Simulation summary

Task: estimate the DFT-r2SCAN result for C on Si's site in β-Si3N4 [P63/m] (charge +1, Cs symmetry).
Answer: average C–N bond length over 3 bonds to the defect C 1.399 Å and total spin moment m_spin 1 Bohr magnetons